Within DFT-r2SCAN, LuN₃O₂P₂ (space group Pnma) is found to have a density of 5.46 g/cm³, an energy relative to competing phases of 58 meV atom⁻¹ and a cohesive energy (E_coh) of 5.69 eV per atom. Ir₃PtSn₄ (space group Pmna) was studied in DFT-r2SCAN, where its net magnetization equals 0.00 μB/atom. Ga₂SeSi (space group I-42d) was studied in DFT-HSE06, where its computed E_g^dir equals 1.78 eV, its computed E_g (with SOC) equals 1.65 eV, its density equals 4.38 g/cm³ and its energy relative to competing phases equals 43 meV atom⁻¹. BaIn₆Zn (space group P4/mmm) was studied in DFT-r2SCAN, where its net magnetization equals 0.00 μB/atom. IrRh₅Se₈(100) surface (space group P2/m) (slab: large) was studied in RPBE, where its DFT (RPBE) adsorption energy for H* equals -0.25 eV, its DFT (RPBE) adsorption energy for S* equals -0.74 eV and its difference in energy of adsorption (H minus S) at the GGA-RPBE level equals 0.49 eV. Experiment gives AlHO2 (boehmite, Cmcm) a mean surface energy of 0.5 J/m². Within DFT-r2SCAN, delta-AlHO₂(010) surface (space group Pmn2₁) is found to have a surface energy γ of 0.64 J m-2. Within DFT-r2SCAN, Cu₂In₂Li₂NaS₁₀Tl₃ (space group C2) is found to have a mean atomic volume of 23.5 Å³/atom. FeNiSi₄ (space group I4₁/amd) was studied in DFT-r2SCAN, where its mean atomic volume equals 12.7 Å³/atom. Within DFT-PBEsol, CdPdPtSn(131) surface (space group Cmcm) is found to have a workfunction of 4.63 eV. AlGdO₃(301) surface (space group Pnma) was studied in DFT-r2SCAN (remark: perhaps lowered by a distortion), where its surface energy γ equals 0.94 J m-2. Within DFT-r2SCAN, C₃La₂Ta₂ (space group C2/m) is found to have a mean atomic volume of 17.8 Å³/atom. Cu₂Ge₂Se₃ (space group I2₁3) was studied in r²SCAN+rVV10, where its mean atomic volume equals 23.3 Å³/atom. Within DFT-r2SCAN, Ni₄Pt₃ (space group R-3m) is found to have a net magnetization of 0.00 μB/atom. Al₂As₄BeSn (space group I-42m) was studied in r²SCAN+rVV10, where its density equals 4.47 g/cm³, its energy relative to competing phases equals 4 meV atom⁻¹ and its cohesive energy (E_coh) equals 3.81 eV per atom. MgO₆PdW (space group P312) was studied in DD-RSH-CAM with spin-orbit coupling, where its computed bandgap equals 3.91 eV. Within DFT-r2SCAN, BiLi₂NbO₆(0001) surface (space group R3) (remark: may be polar) is found to have a surface energy γ of 1.15 J m-2. The (011) surface of AlNbO3 (space group P21) was studied in DFT-r2SCAN (remark: may be polar), where its surface energy γ equals 1.71 J m-2. Within r²SCAN+rVV10, the (001) surface of Sr2GeSi (space group Amm2) is found to have a surface energy γ of 0.54 J m-2. Within DFT-r2SCAN, CdN₂Si (space group Pna2₁) is found to have a mean atomic volume of 11.8 Å³/atom. Ag₂P₅Rb₁₃ (space group P6₃/mmc) was studied in r²SCAN+rVV10, where its lowest Γ-point optical vibrational wavenumber equals -5 cm-1 and its highest Γ-point phonon frequency without LO–TO splitting equals 312 cm-1. AsBaLi (space group P-6m2) was studied in DFT-r2SCAN, where its mean atomic volume equals 27.2 Å³/atom. Within DFT-r2SCAN, Hf3SiO8 (space group C2) is found to have a formation energy from the elements of -3.57 eV per atom. Within DFT-r2SCAN, B₄C₈CrTi₃V₈ (space group Amm2) is found to have a mean atomic volume of 9.3 Å³/atom. CSV₃ (space group Cmcm) was studied in DFT-r2SCAN, where its formation energy from the elements equals -0.70 eV per atom.